Calculated properties

harmonic transition-state theory on RPBE//rev-vdW-DF2 run on the reaction MoCp(CO)2(NO)* → MoCp(CO)2* + NO* on Mo(110) precovered with 1.1 (Cp) per nm², 1.75 nm² cell (remark: only an estimate, as no saddle converged; may be too fast, as any rise to the separated fragments isn't counted) finished: base-10 logarithm of the reaction probability per incident gas molecule at 300 °C, if not blocked by the layer = 0.0
harmonic transition-state theory on RPBE//rev-vdW-DF2 run on reaction Ru(PhEt)(chd)* → Ru(chd)* + PhEt* on Ru(0001) precovered with 10.1 H per nm², 1.59 nm² cell, PhEt: ethylbenzene, chd: 1,3-cyclohexadiene (remark: the search may have missed a lower arrangement of the layer; the path may rise further; any barrier to entering the layer is left out; only an estimate, as no saddle converged; may be too fast, as any rise to the separated fragments isn't counted) finished: base-10 logarithm of the reaction probability per incident gas molecule at 300 °C, if not blocked by the layer = -25.0
harmonic transition-state theory on rev-vdW-DF2 run on reaction Ir(EtCp)(cod)* → Ir(cyclo[CCH2CH2CHCHCH2CH2CH])(EtCp)* + H* on Ir(111) precovered with 0.6 (EtCp) per nm², 1.61 nm² cell, cod: 1,5-cyclooctadiene (remark: this method missed its lab check on clean surfaces' barriers; any barrier to entering the layer is left out; may be too fast, as any rise to the separated fragments isn't counted) finished: base-10 logarithm of the reaction probability per incident gas molecule at 300 °C, if not blocked by the layer = 0.0
harmonic transition-state theory on RPBE//rev-vdW-DF2 run on reaction Rh(acac)3* → Rh(CH3C(O)CHC(CH2)O)(acac)2* + H* on Rh(111) precovered with 23.5 B per nm², 1.57 nm² cell, acac: acetylacetonate (remark: the layer has a lower arrangement that the search missed; the surface itself rearranges; the search may have missed a lower arrangement of the layer) finished: base-10 logarithm of the reactive sticking coefficient at 300 °C = -21.4
harmonic transition-state theory on optB88-vdW//rev-vdW-DF2 run on reaction Cu(dmap)2* → Cu(CH3N(CH3)CH2CH(CH2)O)(dmap)* + H* on Al-terminated θ-CuAl2(001) precovered with 1.6 dmap per nm², 1.83 nm² cell, dmap: 1-dimethylamino-2-propoxide (remark: the same calculation in rev-vdW-DF2 missed its lab check on clean surfaces' barriers; the surface itself rearranges; the layer rearranges into a higher form than its reference, and a lower one may exist; a lower path, on which other bonds change too, may exist; may be too fast, as any rise to the separated fragments isn't counted) finished: base-10 logarithm of the reaction probability per incident gas molecule at 300 °C, if not blocked by the layer = 0.0